Simulation summary

- SrCaPb2Te4 [P2/m, No. 10], neutral Cu at an interstitial site (Cu(i)), 32-atom supercell, elemental reference states: r2SCAN defect formation enthalpy ΔH_f 2.02 eV
- TaWMo2 [P4/mmm, No. 123], neutral W monovacancy (V(W)), 32-atom supercell, elemental reference states: MACE-MPA-0 (machine-learned potential) defect formation enthalpy ΔH_f 3.82 eV
- Ca5InSi2 [Fmmm, No. 69], neutral Si monovacancy (V(Si)), 32-atom supercell, elemental reference states: PET-OMAD-S (machine-learned potential) defect formation enthalpy ΔH_f 1.43 eV
- VAl12 [Im-3, No. 204], neutral Al monovacancy (v(Al)), supercell of 52 atoms, under aluminum-rich conditions: PBEsol (remark: doubtful) defect formation enthalpy ΔH_f 1.57 eV
- Nb2Co3Cu [R-3m, No. 166], neutral Co-on-Nb antisite (Co(Nb)), 24-atom supercell, elemental reference states: PBEsol defect formation enthalpy ΔH_f 0.57 eV
- Ca2Pt2GaSn3 [Cm, No. 8], neutral Ca-on-Pt antisite (Ca(Pt)) (next to 3 Ca, 2 Ga and 4 Sn), 32-atom supercell, elemental reference states: PET-MAD-S 1.6 (machine-learned potential) defect formation enthalpy ΔH_f 2.90 eV
- ZnIn2SnO6 [R3], neutral Sn interstitial, 40-atom cell, from the pure elements: PET-OMat-S (machine-learned potential) defect formation enthalpy ΔH_f 5.22 eV
- β-Hg [I4/mmm, No. 139], neutral Hg self-interstitial (Hg(i)), 32-atom supercell, elemental reference states: HSE12s (remark: doubtful: it includes the strain energy of another functional's geometry) defect formation enthalpy ΔH_f 0.99 eV
- Sr6IrRh [Amm2], neutral Sr vacancy (site 4 of 4), 24-atom cell, from the pure elements: PBEsol defect formation enthalpy ΔH_f 1.44 eV
- Ca2Ni4InSi3 [P-4m2, No. 115], neutral Si-on-Ni antisite (Si(Ni)) (site 3 of 3), 30-atom supercell, elemental reference states: HSE06 (remark: doubtful: it includes the strain energy of another functional's geometry) defect formation enthalpy ΔH_f 0.54 eV
- Sc2Se [P-3m1], neutral Sc interstitial, 27-atom cell, Se-rich: HSE06 (remark: doubtful: it includes the strain energy of another functional's geometry) defect formation enthalpy ΔH_f 3.83 eV
- UB2O6, neutral O monovacancy (V(O)) (next to 1 U) in a sheet, 27-atom supercell, elemental reference states: HSE06 (remark: doubtful: it includes the strain energy of another functional's geometry) defect formation enthalpy ΔH_f 4.12 eV
- NbIn [I4/mmm, No. 139], neutral Nb monovacancy (V(Nb)), supercell of 24 atoms, under niobium-rich conditions: r2SCAN+SOC (remark: doubtful: it includes the strain energy of another functional's geometry) defect formation enthalpy ΔH_f 1.67 eV
- SrAu4Sn [F-43m, No. 216], neutral Au-on-Sn antisite (Au(Sn)), 24-atom supercell, elemental reference states: AM05 (remark: doubtful: it includes the strain energy of another functional's geometry) defect formation enthalpy ΔH_f 0.35 eV
- ZnVAlO4 [Imma, No. 74], neutral vanadium-on-Al antisite, 28-atom supercell, elemental reference states: LDA (remark: doubtful: it includes the strain energy of another functional's geometry) defect formation enthalpy ΔH_f 1.85 eV
- HgZn2Te3 [Pm, No. 6], neutral Zn monovacancy (V(Zn)) (site 3 of 4), 24-atom supercell, elemental reference states: HSE06 (remark: doubtful: it includes the strain energy of another functional's geometry) defect formation enthalpy ΔH_f 2.87 eV
- Sr3VN3 [Cmcm, No. 63], neutral Sr monovacancy (v(Sr)) (site 1 of 2), 28-atom supercell, elemental reference states: HSE06 defect formation enthalpy ΔH_f 2.24 eV
- Au9AgIn2 [P4/mmm], neutral In interstitial, 24-atom cell, from the pure elements: r2SCAN defect formation enthalpy ΔH_f 3.39 eV
- ordered Si0.5Ge0.1Sn0.4 [I-4m2, No. 119], neutral Si-on-Sn antisite (Si(Sn)) (site 1 of 2), 30-atom supercell, elemental reference states: r2SCAN defect formation enthalpy ΔH_f -0.10 eV
- WMn2 [Fd-3m], neutral W-on-Mn antisite, 24-atom cell, W-rich: r2SCAN defect formation enthalpy ΔH_f 1.15 eV
- Zr4IrPt [P4/mcc], neutral Pt interstitial, 24-atom cell, from the pure elements: PBEsol defect formation enthalpy ΔH_f 0.79 eV
- Hf2Zr2Al3 [Cmmm], neutral Al-on-Hf antisite, 28-atom cell, from the pure elements: PBEsol defect formation enthalpy ΔH_f 0.53 eV
- Sr4RuFeO8 [Cmmm, No. 65], neutral H at an interstitial site (H(i)), 28-atom supercell, elemental reference states: LDA (remark: doubtful: it includes the strain energy of another functional's geometry) defect formation enthalpy ΔH_f -0.83 eV
- HfSeH2 [R3m, No. 160], neutral H monovacancy (V(H)) (site 1 of 2), 32-atom supercell, elemental reference states: HSE06 (remark: doubtful: it includes the strain energy of another functional's geometry) defect formation enthalpy ΔH_f 0.82 eV